With DFT-r2SCAN, we obtain for the (100) surface of ScGdSi [I4/mmm] (film thickness 8.3 Å) a DOS near E_F (about ±0.2 eV) of 0.642 states/eV per atom, a degree of spin polarisation around E_F of 71.25 % and a largest atomic spin magnetic moment of 7.047 μB.
With vdW-DF-cx, we obtain for F substituting for O (next to 1 Ni and 3 Sc) in CaSc4NiO8 [R3m] (1 in 16) a total magnetization of the cell of 3 μB and a largest atomic spin magnetic moment of 1.501 μB.